Computed values

interstitial H near the interface of pseudomorphic Al0.25Ga0.75N on GaN(0001), 5.3 Å into the GaN from interface 1, the Ga face, (0001), of GaN against Al0.25Ga0.75N, bonded to 1 N at charge +1, bonded to 3 Ga at charge -1 / HISS (remark: one site in one model; the same calculation in HSE06 missed its lab check) / effective correlation energy U for defect charge q = 0 -1.87 eV